DFT results

formula	system	theory	remark	ground-state IAO charge of Zr [e]
amorphous ZrO2 on amorphous SiO2	Zr atom (bonded to 7 O at 1.97 to 2.55 Å; 2.8 Å from the defect's centre; 2.9 Å into the amorphous ZrO2 from the interface) at interstitial H (charge +1; 4.6 Å into the amorphous ZrO2 from the interface) in a stack	HSE06	one small model of the interface	1.57
orthorhombic Hf0.5Zr0.5O2(100) on amorphous SiO2	Zr atom (bonded to 7 O at 2.10 to 2.35 Å; 3.8 Å from the defect's centre; 1.3 Å into the orthorhombic Hf0.5Zr0.5O2 from the interface) at an O vacancy with added N (charge +5; 1.4 Å into the amorphous SiO2 from the interface) in a stack	HSE06	one small model of the interface; the alloy is an ordered stand-in; includes a wider rearrangement of the stack; atoms move off their sites	1.69